Computed values

## monoclinic C₂H₉N₄O₄As [Cc]
SevenNet-0+D3(BJ) (machine-learned potential) results
lowest optical phonon at the zone centre (negative if imaginary): 26.56 cm⁻¹

## tetragonal ZnCoNb₂ [P4/mmm]
HSE06 results
lowest optical phonon at the zone centre (negative if imaginary): 130.9 cm⁻¹

## trigonal CuTa₂CS₂ [P3m1]
PBEsol results
lowest optical phonon at the zone centre (negative if imaginary): 91.70 cm⁻¹

## triclinic C₂₈H₁₄Cl₂N₄ [P-1]
r2SCAN+D3(BJ) results
lowest optical phonon at the zone centre (negative if imaginary): 48.73 cm⁻¹

## rhombohedral Ge₆SnSSe₆ [R3m]
PBEsol results
lowest optical phonon at the zone centre (negative if imaginary): 32.38 cm⁻¹

## HfSnSe4 [P-3m1], +2% biaxial strain in the (0001) plane
rev-vdW-DF2 results
lowest optical phonon at the zone centre (negative if imaginary): 20.83 cm⁻¹

## tetragonal PdCu₅V₂ [P-4m2]
SevenNet-l3i5 (machine-learned potential) results
lowest optical phonon at the zone centre (negative if imaginary): 106.4 cm⁻¹

## rhombohedral LuSF [R-3m]
r2SCAN results
lowest optical phonon at the zone centre (negative if imaginary): 45.74 cm⁻¹
mean electronic relative permittivity: 4.597
long-wavelength refractive index (mean over directions): 2.144
birefringence (extraordinary less ordinary index): 0.017

## orthorhombic CuNiCoTi [Pmmm]
HSE06 results
lowest optical phonon at the zone centre (negative if imaginary): 173.6 cm⁻¹

## monoclinic Te₂I (ditellurium iodide) [C2/m]
PET-OMat-S+D3(BJ) (machine-learned potential) results
lowest optical phonon at the zone centre (negative if imaginary): 30.89 cm⁻¹

## monoclinic MnGeSe₄ [C2/m]
rVV10 results
lowest optical phonon at the zone centre (negative if imaginary): 76.91 cm⁻¹

## orthorhombic Ga₃BiN₄ [Pmm2]
GFN1-xTB (tight binding) results
lowest optical phonon at the zone centre (negative if imaginary): 59.97 cm⁻¹

## tetragonal Sn₂SeO₅ [P-42₁c], on the lattice of Sn2SO5
PBEsol results
lowest optical phonon at the zone centre (negative if imaginary): 24.70 cm⁻¹

## tetragonal Sn₃In₅ [P4/mmm]
PET-OMAD-S (machine-learned potential) results
remark: doubtful: it relaxed to a cell whose proportions differ from the given one's by over 8%
lowest optical phonon at the zone centre (negative if imaginary): 25.57 cm⁻¹

## trigonal Pb₅MgSe₂Te₄ [P3m1]
PET-OMat-S (machine-learned potential) results
lowest optical phonon at the zone centre (negative if imaginary): 18.81 cm⁻¹

## trigonal MnRh₅ [P-3m1]
PBEsol results
lowest optical phonon at the zone centre (negative if imaginary): 77.18 cm⁻¹

## monoclinic Ni₃Pd₂Fe₂ [C2/m]
EAM (force field) results
lowest optical phonon at the zone centre (negative if imaginary): 94.12 cm⁻¹

## tetragonal Mo₅Ti₂ [I4/mmm]
SevenNet-l3i5 (machine-learned potential) results
lowest optical phonon at the zone centre (negative if imaginary): 70.21 cm⁻¹

## rhombohedral AlGa₂Ni₄La [R-3m]
SevenNet-0 (machine-learned potential) results
lowest optical phonon at the zone centre (negative if imaginary): 59.83 cm⁻¹

## orthorhombic Ga₅N₃Se₃ [Pmm2]
PET-MAD-S 1.6 (machine-learned potential) results
lowest optical phonon at the zone centre (negative if imaginary): 65.54 cm⁻¹

## PdAgZnIn [F-43m]
HSE06 results
lowest optical phonon at the zone centre (negative if imaginary): 95.44 cm⁻¹

## monoclinic AlGa₇As₂Sb₆ [Pm]
PET-OMAD-S+D3(BJ) (machine-learned potential) results
lowest optical phonon at the zone centre (negative if imaginary): 38.18 cm⁻¹

## tetragonal Ga₇N₂P₅ [I-4m2]
PET-OMat-S (machine-learned potential) results
lowest optical phonon at the zone centre (negative if imaginary): 61.10 cm⁻¹

## tetragonal Bi₂MgEu [I4/mmm]
SevenNet-0 (machine-learned potential) results
lowest optical phonon at the zone centre (negative if imaginary): 24.39 cm⁻¹